Calculated properties

AgInCr4Se8 (F-43m), (111) surface, ending in half a plane of Cr over Ag and, on the other side, ending in half a plane of Cr over In; r2SCAN; surface energy averaged over both terminations 0.75 J m-2; mean surface stress (f$_{xx}$ + f$_{yy}$)/2 (tension positive) -0.1 N/m